Computed values

Within GGA-PBEsol, Ag2BiPO6 in C2/m is found to have an enthalpy of formation of -1.12 eV/atom.

LaTaN2O in P3221 was studied in MACE-MPA-0 (machine-learned potential), where its enthalpy of formation equals -2.06 eV/atom.